formula & space group & system & method & lowest ω_opt(Γ) (< 0 if imaginary) [1/cm] \\
\hline
Sr2Ir2AlSi & P4mm & - & hybrid DFT (HSE06) & 105.0 \\
Al₂Ga₂InAs₅ & I4̄m2 & ε_[110] = -1.5%, uniaxial & hybrid DFT (HSE06) & 54.53 \\